Relaxed structures from a DFT study of interstitial H near the interface of pseudomorphic In0.5Ga0.5P on GaAs(001)

They can include metastable forms and reference structures, such as a clean host or a free molecule. Learned potentials proposed many of the starting structures, and made any amorphous part.

A periodic cell (As96Ga152HIn40P96, charge +1), relaxed in HSE06:
385
Lattice="11.3359 11.3359 0 -11.3359 11.3359 0 0 0 33.8213" pbc="T T T"
Ga -2.837 2.838 0.619
Ga 2.832 2.838 0.619
Ga -8.504 8.505 0.619
Ga -2.838 8.507 0.62
Ga 2.831 8.508 0.619
Ga 8.501 8.505 0.62
Ga -2.836 14.174 0.619
Ga 2.83 14.177 0.622
Ga -0.002 0.003 0.651
Ga -5.672 5.672 0.652
Ga -0.003 5.673 0.652
Ga 5.667 5.672 0.651
Ga -5.67 11.339 0.652
Ga -0.003 11.341 0.653
Ga 5.666 11.34 0.652
Ga -0.001 17.008 0.652
As 1.405 1.441 2.051
As -1.408 4.232 2.051
As -4.264 7.109 2.052
As 1.405 7.109 2.051
As 7.073 7.109 2.051
As -7.075 9.9 2.051
As -1.408 9.901 2.052
As 4.261 9.901 2.052
As -4.263 12.777 2.051
As 1.404 12.778 2.053
As 7.073 12.777 2.052
As -7.075 15.568 2.05
As -1.407 15.568 2.052
As 4.26 15.57 2.054
As 1.405 18.445 2.052
As -1.407 21.236 2.052
Ga -2.836 5.67 3.446
Ga 2.832 5.67 3.445
Ga -8.503 11.338 3.447
Ga -2.836 11.338 3.447
Ga 2.832 11.338 3.447
Ga 8.501 11.338 3.446
Ga -2.835 17.006 3.447
Ga 2.832 17.007 3.449
Ga -0.001 2.836 3.488
Ga -5.67 8.504 3.489
Ga -0.002 8.504 3.488
Ga 5.667 8.504 3.488
Ga -5.669 14.172 3.488
Ga -0.002 14.172 3.49
Ga 5.666 14.172 3.489
Ga -0.001 19.84 3.489
As -4.246 4.26 4.885
As 1.422 4.259 4.884
As -1.423 7.078 4.884
As 4.246 7.077 4.883
As -9.914 9.928 4.885
As -4.247 9.928 4.885
As 1.421 9.928 4.884
As 7.09 9.927 4.884
As -7.09 12.746 4.885
As -1.423 12.746 4.885
As 4.245 12.746 4.885
As 9.914 12.745 4.884
As -4.246 15.595 4.885
As 1.421 15.596 4.886
As -1.422 18.413 4.885
As 4.246 18.414 4.886
Ga 0 0 6.304
Ga -2.834 2.834 6.299
Ga 2.833 2.834 6.3
Ga -5.668 5.668 6.304
Ga 0 5.668 6.303
Ga 5.667 5.667 6.303
Ga -8.502 8.502 6.302
Ga -2.835 8.502 6.3
Ga 2.833 8.501 6.298
Ga 8.501 8.502 6.3
Ga -5.669 11.336 6.305
Ga -0.001 11.336 6.303
Ga 5.668 11.335 6.303
Ga -2.835 14.17 6.301
Ga 2.833 14.17 6.301
Ga -0.001 17.004 6.305
As 1.417 1.417 7.72
As -1.415 4.248 7.719
As -4.251 7.085 7.721
As 1.417 7.085 7.719
As 7.084 7.085 7.719
As -7.084 9.916 7.721
As -1.416 9.916 7.72
As 4.252 9.914 7.717
As -4.251 12.753 7.721
As 1.416 12.753 7.719
As 7.086 12.753 7.718
As -7.084 15.584 7.72
As -1.416 15.584 7.72
As 4.252 15.584 7.72
As 1.417 18.421 7.721
As -1.416 21.252 7.72
Ga 0 2.832 9.137
Ga -2.833 5.665 9.135
Ga 2.834 5.666 9.136
Ga -5.667 8.5 9.138
Ga 0.001 8.499 9.135
Ga 5.668 8.499 9.135
Ga -8.502 11.334 9.137
Ga -2.834 11.334 9.137
Ga 2.835 11.331 9.133
Ga 8.502 11.334 9.136
Ga -5.668 14.168 9.137
Ga 0 14.167 9.136
Ga 5.67 14.167 9.134
Ga -2.835 17.002 9.136
Ga 2.834 17.001 9.137
Ga 0 19.836 9.137
As 4.255 12.747 10.549
As -1.415 1.415 10.555
As 1.418 4.246 10.556
As -7.083 7.082 10.556
As -1.413 7.082 10.554
As 4.253 7.083 10.555
As -4.25 9.914 10.557
As 1.419 9.913 10.554
As 7.085 9.914 10.554
As -7.083 12.751 10.556
As -1.415 12.751 10.556
As -4.251 15.582 10.556
As 1.417 15.581 10.555
As 7.087 15.581 10.553
As -1.416 18.419 10.554
As 1.417 21.25 10.556
Ga 0.002 5.664 11.97
Ga -2.83 8.496 11.972
Ga 2.836 8.498 11.973
Ga -5.667 11.332 11.97
Ga 0.004 11.331 11.968
Ga 5.669 11.332 11.968
Ga -8.501 14.166 11.974
Ga -2.833 14.167 11.973
Ga 2.838 14.16 11.966
Ga 8.503 14.165 11.973
Ga -5.667 17.001 11.97
Ga -0.001 17 11.968
Ga 5.671 16.997 11.968
Ga -2.835 19.834 11.971
Ga 2.834 19.832 11.973
Ga 0 22.667 11.97
As -1.419 4.254 13.392
As 4.248 4.255 13.391
As -4.239 7.068 13.388
As 1.425 7.072 13.392
As -7.088 9.92 13.391
As -1.415 9.919 13.389
As 4.248 9.924 13.391
As 9.913 9.921 13.389
As -9.912 12.739 13.391
As -4.243 12.74 13.392
As 1.428 12.739 13.387
As 7.091 12.739 13.39
As -1.421 15.591 13.392
As 4.251 15.58 13.383
As -4.246 18.409 13.392
As 1.422 18.406 13.39
Ga 0.001 2.827 14.786
Ga -2.829 5.661 14.83
Ga 2.837 5.663 14.828
Ga -5.664 8.49 14.778
Ga 0.005 8.496 14.789
Ga 5.67 8.5 14.786
Ga -8.503 11.327 14.826
Ga -2.826 11.329 14.821
Ga 2.837 11.332 14.829
Ga 8.5 11.329 14.826
Ga -5.665 14.167 14.785
Ga 0.008 14.165 14.779
Ga 5.672 14.162 14.787
Ga -2.834 17.001 14.828
Ga 2.833 16.982 14.813
Ga -0.004 19.83 14.782
As -1.407 1.431 16.222
As 1.409 4.223 16.226
As -7.065 7.072 16.2
As -1.399 7.097 16.229
As 4.262 7.105 16.225
As -4.249 9.882 16.214
As 1.41 9.893 16.228
As 7.073 9.895 16.228
As -7.071 12.767 16.222
As -1.393 12.765 16.214
As 4.262 12.771 16.227
As -4.262 15.561 16.228
As 1.406 15.559 16.226
As 7.082 15.555 16.228
As -1.407 18.437 16.227
As 1.405 21.222 16.221
Ga 0.007 5.66 17.631
Ga 5.67 5.674 17.622
Ga -5.657 11.321 17.601
Ga 0.007 11.333 17.626
Ga 5.668 11.335 17.628
Ga -2.814 14.164 17.639
Ga -0.003 16.995 17.627
Ga 5.672 16.989 17.625
Ga 2.829 19.784 17.614
Ga -0.008 22.66 17.618
Ga -2.827 8.492 17.659
Ga 2.839 8.502 17.662
Ga -8.501 14.16 17.651
Ga 2.834 14.166 17.661
Ga 8.508 14.161 17.663
Ga -2.835 19.834 17.657
P -7.12 9.924 18.885
P -9.861 12.655 18.95
P -4.168 12.65 18.927
P -1.458 4.322 18.966
P 4.183 4.341 18.956
P -4.184 6.983 18.952
P 1.477 6.998 18.963
P -1.467 9.998 18.954
P 4.193 10.005 18.961
P 9.86 9.998 18.959
P 1.474 12.667 18.96
P 7.141 12.668 18.96
P -1.477 15.664 18.96
P 4.195 15.666 18.96
P -4.197 18.336 18.961
P 1.471 18.325 18.956
Ga -8.524 11.202 20.27
In -5.598 14.215 20.283
In -0.006 2.801 20.371
Ga -2.83 5.652 20.395
Ga 2.857 5.699 20.404
In -5.66 8.473 20.358
In 0.008 8.507 20.364
In 5.675 8.514 20.36
Ga -2.82 11.331 20.393
Ga 2.834 11.339 20.4
Ga 8.495 11.329 20.392
In 0.002 14.169 20.364
In 5.667 14.167 20.366
Ga -2.832 17.007 20.395
Ga 2.832 16.997 20.395
In -0.008 19.824 20.358
P -7.005 12.514 21.539
P -4.129 4.232 21.8
P 1.517 4.263 21.8
P -1.547 7.11 21.786
P 4.124 7.13 21.806
P -9.795 9.892 21.791
P -4.101 9.868 21.781
P 1.539 9.906 21.802
P 7.21 9.903 21.804
P -1.544 12.773 21.798
P 4.124 12.774 21.801
P 9.775 12.774 21.802
P -4.129 15.572 21.807
P 1.541 15.566 21.799
P -1.545 18.437 21.802
P 4.124 18.436 21.798
H -7.928 13.242 22.334
In -0.038 5.712 23.221
In 5.679 5.708 23.181
Ga -2.826 8.491 23.238
Ga 2.827 8.523 23.246
Ga 8.508 8.51 23.233
In -5.601 11.254 23.243
In -0.002 11.341 23.203
In 5.666 11.342 23.199
In 11.327 11.342 23.171
Ga -2.829 14.17 23.233
Ga 2.832 14.171 23.235
Ga 8.489 14.176 23.241
In 0.001 17.001 23.197
In 5.665 17.002 23.201
Ga 2.831 19.828 23.229
Ga 2.524 3.206 23.608
P -1.542 4.266 24.643
P -4.146 7.084 24.636
P 1.521 7.099 24.649
P -7.214 9.927 24.642
P -1.537 9.932 24.635
P 4.137 9.935 24.641
P 9.818 9.935 24.633
P -4.144 12.758 24.638
P 1.527 12.752 24.636
P 7.193 12.752 24.639
P -1.532 15.594 24.635
P 4.136 15.593 24.636
P -4.134 18.428 24.641
P 1.527 18.415 24.634
P 4.177 4.357 24.731
P -9.843 12.751 24.676
In -0.051 2.858 26.111
Ga -2.848 5.679 26.066
Ga 2.815 5.749 26.132
In -5.674 8.501 26.064
In -0.013 8.523 26.069
In 5.669 8.518 26.057
Ga -8.484 11.344 26.089
Ga -2.836 11.341 26.063
Ga 2.83 11.346 26.06
Ga 8.499 11.34 26.051
In -5.66 14.156 26.091
In -0.001 14.173 26.056
In 5.663 14.174 26.059
Ga -2.83 17.009 26.054
Ga 2.832 17.004 26.054
In 0.002 19.839 26.053
P -4.146 4.262 27.476
P 1.52 4.275 27.488
P -1.537 7.088 27.476
P 4.148 7.125 27.512
P -9.811 9.931 27.473
P -4.145 9.931 27.472
P 1.525 9.938 27.478
P 7.2 9.933 27.473
P 9.786 12.741 27.495
P -7.2 12.758 27.497
P -1.534 12.755 27.473
P 4.135 12.753 27.474
P -4.137 15.605 27.477
P 1.526 15.597 27.471
P -1.529 18.421 27.47
P 4.132 18.416 27.473
In 0 0.002 28.921
Ga 2.825 2.85 28.894
In -5.674 5.673 28.915
In -0.014 5.686 28.928
In 5.67 5.675 28.923
Ga -8.503 8.505 28.877
Ga -2.841 8.509 28.88
Ga 2.825 8.534 28.901
Ga 8.502 8.507 28.874
In -5.664 11.335 28.926
In -0.006 11.347 28.916
In 5.666 11.344 28.911
Ga -2.833 14.177 28.88
Ga 2.83 14.176 28.876
Ga 8.487 14.18 28.889
In -0.001 17.008 28.909
P -1.55 4.238 30.313
P 4.124 4.242 30.313
P -4.131 7.11 30.308
P 1.538 7.117 30.314
P -7.215 9.903 30.309
P -1.547 9.907 30.307
P 4.127 9.918 30.319
P 9.791 9.902 30.309
P -9.798 12.779 30.312
P -4.126 12.781 30.31
P 1.539 12.781 30.308
P 7.203 12.777 30.313
P -1.543 15.575 30.307
P 4.121 15.572 30.308
P -4.124 18.449 30.31
P 1.539 18.446 30.305
In -0.006 2.841 31.746
Ga -2.841 5.675 31.712
Ga 2.83 5.678 31.713
In -5.672 8.506 31.744
In -0.007 8.512 31.747
In 5.667 8.508 31.743
Ga -8.504 11.34 31.711
Ga -2.836 11.342 31.71
Ga 2.83 11.35 31.715
Ga 8.499 11.34 31.709
In -5.67 14.175 31.745
In -0.003 14.177 31.742
In 5.661 14.176 31.745
Ga -2.834 17.009 31.709
Ga 2.831 17.009 31.707
In -0.002 19.841 31.742
P -4.199 4.34 33.145
P 1.471 4.34 33.144
P -1.478 7.006 33.145
P 4.193 7.007 33.145
P -9.865 10.006 33.143
P -4.197 10.007 33.144
P 1.471 10.01 33.145
P 7.141 10.007 33.145
P -7.144 12.673 33.144
P -1.475 12.674 33.144
P 4.191 12.677 33.15
P 9.859 12.672 33.145
P -4.195 15.676 33.143
P 1.471 15.676 33.144
P -1.475 18.341 33.145
P 4.191 18.34 33.144

A periodic cell (As96Ga152HIn40P96, net moment 1 μB), relaxed in HSE06:
385
Lattice="11.3359 11.3359 0 -11.3359 11.3359 0 0 0 33.8213" pbc="T T T"
Ga -0.001 0.002 0.647
Ga -2.836 2.837 0.615
Ga 2.833 2.837 0.614
Ga -5.669 5.669 0.647
Ga -0.003 5.671 0.647
Ga 5.668 5.671 0.647
Ga -8.502 8.503 0.614
Ga -2.835 8.504 0.615
Ga 2.833 8.506 0.617
Ga 8.501 8.504 0.615
Ga -5.668 11.338 0.646
Ga 0.001 11.338 0.648
Ga 5.666 11.339 0.648
Ga -2.834 14.172 0.615
Ga 2.833 14.171 0.616
Ga 0 17.006 0.647
As 1.405 1.44 2.049
As -1.408 4.232 2.05
As -4.263 7.107 2.05
As 1.405 7.108 2.05
As -7.074 9.899 2.049
As -1.407 9.899 2.05
As -4.262 12.776 2.049
As -7.075 15.568 2.049
As 1.406 18.444 2.049
As -1.407 21.235 2.05
As 7.074 7.108 2.05
As 4.261 9.901 2.052
As 1.406 12.776 2.052
As 7.073 12.776 2.05
As -1.406 15.568 2.05
As 4.261 15.567 2.05
Ga -2.835 5.669 3.445
Ga 2.833 5.67 3.444
Ga -8.502 11.337 3.444
Ga -2.835 11.337 3.445
Ga 2.833 11.338 3.447
Ga 8.501 11.338 3.445
Ga -2.834 17.006 3.445
Ga 2.833 17.005 3.445
Ga -0.001 2.836 3.486
Ga -5.669 8.503 3.486
Ga -0.001 8.504 3.487
Ga 5.668 8.504 3.487
Ga -5.669 14.171 3.486
Ga -0.001 14.172 3.487
Ga 5.667 14.171 3.487
Ga 0 19.839 3.486
As -4.247 4.26 4.885
As 1.421 4.26 4.884
As -1.423 7.078 4.885
As 4.245 7.078 4.884
As -9.914 9.928 4.884
As -4.247 9.928 4.884
As 1.421 9.928 4.885
As 7.09 9.928 4.885
As -7.09 12.746 4.884
As -1.423 12.746 4.884
As 4.245 12.747 4.886
As 9.914 12.746 4.884
As -4.246 15.596 4.884
As 1.421 15.596 4.885
As -1.422 18.414 4.884
As 4.246 18.414 4.884
Ga 0 0.001 6.304
Ga -2.834 2.835 6.301
Ga 2.833 2.835 6.3
Ga -5.669 5.669 6.305
Ga -0.001 5.668 6.304
Ga 5.667 5.669 6.304
Ga -8.502 8.503 6.301
Ga -2.835 8.503 6.301
Ga 2.833 8.503 6.301
Ga 8.502 8.503 6.301
Ga -5.669 11.337 6.304
Ga -0.001 11.337 6.305
Ga 5.668 11.337 6.305
Ga -2.835 14.171 6.301
Ga 2.833 14.171 6.302
Ga -0.001 17.005 6.305
As 1.416 1.419 7.721
As -1.417 4.25 7.721
As 4.251 4.25 7.72
As -4.252 7.087 7.722
As 1.416 7.087 7.721
As 7.084 7.087 7.721
As -7.085 9.918 7.721
As -1.418 9.918 7.721
As 4.251 9.918 7.721
As 9.92 9.918 7.721
As -4.252 12.755 7.721
As 1.415 12.755 7.722
As 7.084 12.755 7.722
As -1.417 15.586 7.722
As 4.251 15.587 7.722
As 1.416 18.423 7.722
Ga 0 2.834 9.14
Ga -2.835 5.668 9.14
Ga 2.833 5.668 9.139
Ga -5.669 8.502 9.14
Ga -0.001 8.502 9.139
Ga 5.667 8.502 9.14
Ga -8.502 11.336 9.14
Ga -2.835 11.336 9.14
Ga 2.833 11.336 9.14
Ga 8.502 11.336 9.139
Ga -5.669 14.17 9.139
Ga -0.001 14.171 9.14
Ga 5.668 14.171 9.14
Ga -2.835 17.004 9.14
Ga 2.833 17.005 9.14
Ga 0 19.839 9.14
As -1.416 1.418 10.558
As -4.252 4.25 10.558
As 1.416 4.249 10.558
As -7.085 7.087 10.559
As -1.417 7.086 10.558
As 4.251 7.086 10.557
As -4.252 9.917 10.559
As 1.415 9.917 10.557
As 7.085 9.917 10.557
As -7.085 12.755 10.559
As -1.417 12.754 10.558
As 4.251 12.755 10.558
As -4.253 15.585 10.558
As 1.416 15.586 10.559
As -1.417 18.423 10.558
As 1.416 21.253 10.559
Ga 0 0 11.976
Ga -2.834 2.834 11.978
Ga 2.833 2.834 11.979
Ga -5.668 5.668 11.976
Ga 0 5.668 11.974
Ga 5.667 5.667 11.975
Ga -8.502 8.502 11.98
Ga -2.834 8.501 11.979
Ga 2.832 8.501 11.976
Ga 8.502 8.502 11.979
Ga -5.669 11.336 11.976
Ga -0.001 11.335 11.975
Ga 5.668 11.336 11.973
Ga -2.835 14.169 11.978
Ga 2.834 14.17 11.979
Ga -0.001 17.004 11.975
As -1.422 4.258 13.394
As 4.245 4.258 13.396
As -4.246 7.076 13.396
As 1.421 7.076 13.395
As -7.09 9.926 13.396
As -1.422 9.926 13.396
As 4.245 9.927 13.39
As 9.914 9.926 13.396
As -9.914 12.744 13.396
As -4.247 12.744 13.396
As 1.422 12.744 13.394
As 7.09 12.744 13.395
As -1.423 15.594 13.394
As 4.246 15.594 13.396
As -4.247 18.413 13.394
As 1.422 18.412 13.396
Ga 0 2.834 14.793
Ga -2.833 5.667 14.835
Ga 2.833 5.667 14.835
Ga -5.668 8.501 14.794
Ga 0 8.5 14.793
Ga 5.665 8.503 14.788
Ga -8.502 11.335 14.836
Ga -2.834 11.335 14.835
Ga 2.835 11.334 14.832
Ga 8.502 11.336 14.835
Ga -5.669 14.169 14.794
Ga -0.001 14.168 14.791
Ga 5.668 14.169 14.793
Ga -2.835 17.003 14.833
Ga 2.833 17.002 14.835
Ga -0.001 19.837 14.794
As -1.405 1.437 16.23
As 1.406 4.228 16.231
As -7.074 7.104 16.23
As -1.405 7.104 16.231
As 4.261 7.108 16.227
As -4.262 9.896 16.231
As 1.409 9.896 16.228
As 7.069 9.897 16.226
As -7.074 12.772 16.232
As -1.406 12.773 16.23
As 4.263 12.77 16.227
As -4.262 15.565 16.23
As 1.405 15.562 16.228
As 7.076 15.563 16.23
As -1.408 18.44 16.229
As 1.406 21.232 16.232
Ga 0.001 -0.001 17.634
Ga -5.666 5.666 17.632
Ga 0.001 5.666 17.635
Ga 5.667 5.671 17.629
Ga -5.667 11.334 17.635
Ga 0.004 11.335 17.628
Ga 5.668 11.334 17.634
Ga -0.002 17 17.63
Ga -2.832 2.832 17.667
Ga 2.833 2.832 17.667
Ga -2.834 8.499 17.665
Ga 2.835 8.501 17.666
Ga 8.495 8.5 17.659
Ga -2.835 14.169 17.665
Ga 2.833 14.163 17.66
Ga 2.833 19.833 17.666
P 9.85 10.003 18.95
P -1.471 4.331 18.963
P 4.192 4.341 18.954
P -4.193 6.998 18.963
P 1.475 7 18.962
P -7.142 9.999 18.961
P -1.467 10 18.954
P 4.195 10.001 18.963
P -9.859 12.665 18.965
P -4.194 12.669 18.962
P 1.474 12.667 18.96
P 7.141 12.668 18.962
P -1.476 15.669 18.961
P 4.195 15.661 18.952
P -4.197 18.336 18.96
P 1.471 18.33 18.957
In -0.018 19.833 20.346
In 0.003 2.83 20.37
Ga -2.831 5.665 20.401
Ga 2.834 5.667 20.401
In -5.671 8.499 20.366
In 0.003 8.501 20.367
In 5.668 8.501 20.369
Ga -8.499 11.328 20.406
Ga -2.821 11.336 20.389
Ga 2.834 11.335 20.401
Ga 8.502 11.335 20.401
In -5.673 14.178 20.358
In -0.001 14.167 20.365
In 5.667 14.167 20.367
Ga -2.838 17.002 20.4
Ga 2.831 16.986 20.386
P -4.122 4.225 21.797
P 1.549 4.225 21.801
P -1.533 7.097 21.798
P 4.126 7.102 21.801
P -9.815 9.88 21.778
P -4.094 9.878 21.782
P 1.544 9.899 21.8
P 7.21 9.899 21.8
P -7.196 12.774 21.795
P -1.541 12.77 21.8
P 4.126 12.77 21.8
P 9.798 12.767 21.801
P -4.127 15.566 21.799
P 1.541 15.563 21.797
P -1.546 18.438 21.796
P 4.136 18.405 21.782
Ga -2.831 2.83 23.232
In -5.657 5.657 23.203
In 0.007 5.661 23.198
In 5.669 5.666 23.2
Ga -2.819 8.489 23.237
Ga 2.835 8.501 23.234
Ga 8.502 8.501 23.233
In -11.328 11.332 23.201
In 0.002 11.335 23.199
In 5.669 11.335 23.199
In -5.57 11.372 23.157
Ga -8.498 14.161 23.239
Ga -2.826 14.177 23.232
Ga 2.834 14.168 23.233
In -0.008 16.996 23.191
Ga 2.791 19.756 23.183
H -8.225 10.995 23.561
P -7.404 10.13 24.43
P -1.541 4.267 24.631
P 4.138 4.257 24.636
P -4.147 7.091 24.632
P 1.531 7.077 24.635
P -1.525 9.923 24.636
P 4.138 9.924 24.635
P 9.806 9.925 24.634
P 1.53 12.747 24.634
P 7.198 12.746 24.634
P -1.529 15.594 24.637
P 4.14 15.589 24.635
P -4.139 18.415 24.635
P 1.518 18.391 24.642
P -9.829 12.768 24.653
P -4.111 12.761 24.655
Ga -2.843 5.678 26.05
In -5.703 8.551 26.008
In 0.002 19.843 26.049
In -0.018 2.856 26.056
Ga 2.834 5.669 26.056
In 0.003 8.5 26.053
In 5.668 8.503 26.052
Ga -2.82 11.333 26.065
Ga 2.835 11.336 26.053
Ga 8.502 11.337 26.054
Ga -8.547 11.388 26.137
In -5.672 14.172 26.053
In 0.002 14.17 26.052
In 5.669 14.168 26.052
Ga -2.834 17.007 26.054
Ga 2.835 16.994 26.058
P -4.143 4.263 27.468
P 1.526 4.263 27.475
P -1.533 7.084 27.468
P 4.139 7.081 27.471
P -9.822 9.92 27.498
P -4.143 9.928 27.464
P 1.53 9.925 27.47
P 7.197 9.925 27.47
P -1.521 12.75 27.476
P 4.139 12.747 27.47
P -7.188 12.768 27.505
P 9.801 12.754 27.472
P -4.138 15.593 27.471
P 1.53 15.589 27.474
P -1.527 18.419 27.469
P 4.129 18.435 27.453
Ga -2.84 2.839 28.871
Ga 2.829 2.852 28.888
In -5.674 5.684 28.891
In -0.004 5.675 28.907
In 5.669 5.67 28.906
Ga -2.837 8.507 28.868
Ga 2.835 8.503 28.871
Ga 8.502 8.503 28.87
In -5.658 11.334 28.916
In 0.005 11.336 28.91
In 5.668 11.337 28.906
In 11.322 11.345 28.919
Ga -2.832 14.171 28.872
Ga 2.836 14.17 28.873
In 0 17.005 28.905
Ga 2.833 19.834 28.882
P -1.545 4.235 30.303
P 4.126 4.244 30.313
P -4.129 7.108 30.299
P 1.541 7.109 30.306
P -7.21 9.902 30.307
P -1.542 9.903 30.305
P 4.126 9.901 30.304
P 9.786 9.901 30.31
P -9.797 12.777 30.309
P -4.121 12.776 30.309
P 1.545 12.773 30.307
P 7.207 12.775 30.305
P -1.541 15.57 30.304
P 4.127 15.576 30.298
P -4.125 18.442 30.304
P 1.54 18.438 30.309
In -0.004 2.839 31.737
Ga -2.838 5.671 31.7
Ga 2.832 5.676 31.708
In -5.668 8.503 31.736
In -0.001 8.506 31.737
In 5.668 8.504 31.734
Ga -8.503 11.339 31.703
Ga -2.831 11.338 31.705
Ga 2.835 11.337 31.704
Ga 8.496 11.339 31.706
In -5.668 14.173 31.736
In 0.001 14.171 31.735
In 5.665 14.176 31.732
Ga -2.834 17.006 31.702
Ga 2.834 17.003 31.704
In -0.001 19.84 31.736
P -4.196 4.337 33.14
P 1.472 4.339 33.142
P -1.476 7.003 33.139
P 4.194 7.007 33.144
P -9.863 10.005 33.141
P -4.194 10.005 33.141
P 1.474 10.005 33.142
P 7.139 10.005 33.143
P -7.142 12.672 33.141
P -1.472 12.672 33.143
P 4.194 12.673 33.14
P 9.86 12.672 33.142
P -4.194 15.674 33.142
P 1.473 15.671 33.142
P -1.474 18.339 33.141
P 4.194 18.338 33.141
